{"formula": "CoSi2(110) surface reaction SiHN(C(CH3)(NCH(CH3)2))(CH(CH3)2) → iPr-amd + SiH (Co/Si termination, all species adsorbed)", "case": "iPr-amd: N,N'-diisopropylacetamidinate", "xc": "rev-vdW-DF2", "remark": "the barrier may be too low, as DFT didn't follow the whole path", "N-Si bond length in the transition state (breaking bond) [angstrom]": 2.56, "ν_imag of the transition state (magnitude, slab frozen) [1/cm]": 115, "net charge on the adsorbate at the saddle point (Bader partitioning) [e]": -0.41, "zero-point energy correction to the forward activation energy [eV]": -0.02}